First-principles data

Crystal  Symmetry  System  Theory  Density of states within about 0.2 eV of the Fermi level [states/eV per atom]
AlScGe (100) surface  P4/nmm, #129  slab thickness = 3.9 Å  BEEF-vdW  0.842
orthorhombic CuSrO$_2$ (100) surface  -  slab thickness = 8.9 Å  HSE06  0.216